Simulation summary

Crystal	Symmetry	Theory	Computed energy gap [eV]
Sb2OS2	P4/nmm	HSE12	0.68